Computed values

the reactant complex of the gas-phase protolysis IrCl3 + HCOOH → Ir(HCOO)Cl2 + HCl (triplet) was studied in ωB97X-D3(BJ), where its entropy at 298 K and 1 bar relative to the separated reactants equals -174.3 J/(mol K), its total Hirshfeld charge on the first reactant's atoms equals -0.18 e and its net spin population on the first reactant's atoms equals 1.96.